Computed values

RbBaP (P-421m), element: Ba by r2SCAN+rVV10 → lowest phonon frequency ω_min across Γ (acoustic modes excluded) and the cell-doubling q-points in vdW-inclusive r2SCAN 20 cm⁻¹